DFT results

low-density amorphous InGaZnO4 (4.75 g/cm³), O atom (bonded to 2 In and 1 Zn; 1.70 Å from the defect) at interstitial H (charge +1; as a hydroxyl; nearest metals Ga at 2.5 Å, Ga at 2.5 Å, Zn at 2.6 Å, In at 2.9 Å and In at 3.2 Å) by r²SCAN (remark: such values missed their lab check; a learned potential made the glass; the structure isn't a minimum in HSE06) → nuclear quadrupole coupling constant C_Q of ¹⁷O -3.40 MHz, electric field gradient asymmetry parameter 0.72